First-principles data

Task: estimate the rev-vdW-DF2 result for OsNaO3 in No. 62.
Answer: elastic tensor component C33 254 GPa, elastic tensor component C44 66.0 GPa and elastic tensor component C66 72.6 GPa

Q: What does r2SCAN+D4 give for honeycomb sodium iridate (remark: without LO-TO splitting)?
A: The ω_max(Γ) is 578 1/cm.